DFT results

With HSE06 on r²SCAN geometries, we obtain for Fe substituting for Al at the As core of a 30° Shockley partial in AlAs (F-43m, #216) (Burgers vector 1/6⟨112⟩, line along ⟨110⟩, glide plane (111), core structure: glide set, with its core atoms paired along the line, one defect per 16.1 Å of line) (remark: not checked against measurements) a most stable charge state (at the core, Fermi level at mid-gap) of -1 e, a most stable charge state (in the bulk, Fermi level at mid-gap) of -1 e and a transition level above the bulk valence band (0/-1, in the bulk) of 0.82 eV.

With r²SCAN+rVV10, we obtain for a 3-atom W cluster on Ge(100)-(2×1):H with one H on each dimer atom (lowest form found, including any reaction with the surface) (remark: this method missed its lab check; an atom lies within the surface; may include a change of the surface itself; it reacts with the surface, and a lower structure may well be missing) a binding energy per atom against isolated adatoms (positive if bound) of 0.88 eV.

With RPBE, we obtain for the clean NiAl(110) surface with an adsorbed Sb_4 cluster (unreacted with the surface) (remark: the same calculation in r2SCAN+rVV10 missed its lab check) an energy of the heaped or upright form less the flat-lying form of 2.39 eV.

With HSE06 on r²SCAN geometries, we obtain for InAs (F-43m) with Ca on 3.12% of the In sites (5.6×10²⁰ cm⁻³) (periodic array of neutral dopants, at the undoped r2SCAN+rVV10 lattice, no spin-orbit coupling) (remark: not checked against measurements) a number of free holes per dopant of 1 and a calculated band gap of the undoped host of 0.381 eV.

Calculations on the aqueous cleavage of the Si-O bond of SiH(CH3)2-OSiH3 (a cluster model of a silylated oxide or low-k film) by water (helped by H3PO4) (3 further explicit waters, etchant at 1 mol/L, associative path) with ωB97M-V/SMD//B3LYP-D4 (remark: this method missed its lab check; the change with temperature is unreliable) yield a Gibbs energy barrier at 80 °C (largest rise from the reactants or any minimum reached first) of 105.1 kJ/mol, a log10 of the Eyring rate per bond in s⁻¹ (80 °C, 1 mol/L of etchant) of -2.7, a Gibbs energy barrier at 160 °C (largest rise from the reactants or any minimum reached first) of 120.8 kJ/mol and a log10 of the Eyring rate per bond in s⁻¹ (160 °C, 1 mol/L of etchant) of -1.6.

Calculations on the gallium-nitrogen pair (Ga_{Al}–N_{i}) in AlN (charge +2, spin 1/2, about C1 symmetry, nucleus: Al with 4 N at 1.83 to 2.00 Å, 2.48 Å from the atom with the most spin) with HSE06 hybrid DFT (remark: the isotropic part lacks core polarization) yield an isotropic ²⁷Al hyperfine coupling a of 26.4 MHz and an axial ²⁷Al hyperfine coupling b (A∥ = a + 2b) of 5.10 MHz.

With PBEsol on rescaled r²SCAN geometries, we obtain for interstitial phosphorus (P_{i}) in Ni2Al3 (P-3m1, #164) (P takes a site of Al and pushes that atom out, under 1 bar each of PH3 and H2, if no compound forms) (remark: not checked against measurements; beyond the dilute limit, so only a formal value) a log10 of the solubility in P atoms per host atom (800 °C) of -1.4.

Calculations on the reaction Hf-O + H2S → Hf-SH + H-O of one molecule with one Hf-O bond in HfSiO4 with an amorphous structure (at one 2.09 Å bond picked for a low transition state, with the attacked Hf bonded to 6 O, and the leaving O to 3 Hf at angles of 97° and 151° to the bond) with r²SCAN on r²SCAN+rVV10 geometries (remark: the same calculation in r2SCAN+rVV10 missed its lab check on reaction energies; a learned potential made the glass; other bonds change too; the search is unsure in glasses with a metal; the attacked bond doesn't fully break) yield a reaction energy (from the free gas and the empty glass, negative if favourable) of 0.03 eV.

Calculations on palladium at the tin position (Pd_{Sn}) in rutile SnO2 (P42/mnm, #136) (charge +1, spin 1/2, about C2v symmetry, nucleus: O with 1 Pd at 1.95 Å and 2 Sn at 2.10 Å, 3.9 Å from the atom with the most spin) with r²SCAN on HSE06 geometries (remark: in a test radical the isotropic part was over 25% off the all-electron value) yield an isotropic ¹⁷O hyperfine coupling a of -14.2 MHz and an axial ¹⁷O hyperfine coupling b (A∥ = a + 2b) of -22.5 MHz.

With r²SCAN ΔSCF on HSE06 geometries, we obtain for an In atom (bonded to 5 O at 2.12 to 2.31 Å; 2.9 Å from the defect's centre; 3.5 Å into the amorphous In2O3 from the interface) at an O vacancy with 2 N in place of 2 O beside it (charge +6; 0.7 Å into the amorphous In2O3 from the interface) in a stack of a-HfO2/a-In2O3 stack (remark: atoms' shifts narrowly missed their lab check; one small model of the interface; includes a wider rearrangement of the stack; an unsure alignment; atoms move off their sites; the defect has rebonded away from its first site) a core-level In 3d binding-energy shift (relative to the mean line inside the amorphous In2O3 without the defect) of 1.19 eV.

Calculations on Al-site Zn near the a-Al2O3/a-InGa3Zn2O8 interface (0.2 Å into the amorphous Al2O3 from interface 2, at a site bonded to 4 O) with TASK (remark: one site in one model; involves a charge at which the stack's own anions bond to each other; the same calculation in HSE06 missed its lab check) yield an effective correlation energy U (charge 0) of 0.40 eV.

With r²SCAN+rVV10//rev-vdW-DF2, we obtain for RhCl(CO)2* on O-precovered Rh(211), 7.5 O nm⁻² (1.07 nm² cell) (remark: the same calculation in rev-vdW-DF2 missed its lab check on clean surfaces; the layer rearranges into a higher form than its reference, and a lower one may exist; an adsorbed state may be short-lived; it may split as it lands; the slab's lower magnetic state isn't used) a change in adsorption energy from the clean surface (positive if weaker) of 1.63 eV.

Calculations on Ge on Si's site next to a vacancy of C in 4H-SiC (P63mc) (on the hexagonal site of Si and the quasi-cubic site of C, net spin 1 μB at charge +1 and 0 μB at charge 0) with DD-r²SCAN (remark: a lower electronic state was found; such barriers missed their lab check, and real ones can be far lower) yield a Marcus capture barrier (electron capture at charge +1) of 0.29 eV, a classical capture barrier from the configuration-coordinate curves (hole capture at charge 0) of 0.76 eV and a Marcus capture barrier (hole capture at charge 0) of 0.58 eV.

Calculations on the etch step *Ta + *OH + HF(g) + NH3(g) → *Ta-F + H2O(g) + NH3(g) (HF turning OH into H2O, with NH3 as the proton's relay) on Ta2O5 (amorphous, OH surface density 4.7/nm²) (at a site with one Ta that starts bonded to O at 1.88, O at 1.89, O at 1.90, O at 1.91 and O at 2.05 Å, 1.27 nm² cell) with r²SCAN+rVV10 (remark: one patch of a glass that a learned potential made; the saddle covers only a later part of the step; the surface is metastable, as it has a lower form) yield a zero-point correction to the activation barrier (from the start of the path) of -0.09 eV and a zero-point correction to the transition-state energy (relative to the separated reactants) of 0.19 eV.

Calculations on the ZrF3-OSi(OH)3 cluster (model of a silicate of Zr) at the second transition state of aqueous Zr-O cleavage by H3PO4 (3 further explicit waters, etchant at 1 mol/L, a path on which the metal first binds the new group; at this point: H transfer) with ωB97M-V/SMD//B3LYP-D4 yield a Zr-O Wiberg bond order (bond to the leaving group) of 0.39, an intrinsic atomic orbital charge on the central Zr of 1.89 e and an intrinsic atomic orbital charge on the leaving O of -0.93 e.

With PBEsol on HSE06 geometries, we obtain for the gallium-lanthanum pair (Ga_{Al}–La_{Al}) in α-Al2O3 (R-3c, #167) (charge +2, spin 1, about C1 symmetry, nucleus: Al with 6 O at 1.78 to 2.24 Å, 6.63 Å from the atom with the most spin) (remark: the isotropic part lacks core polarization) an isotropic ²⁷Al hyperfine coupling a of -5.73 MHz and an axial ²⁷Al hyperfine coupling b (A∥ = a + 2b) of -0.30 MHz.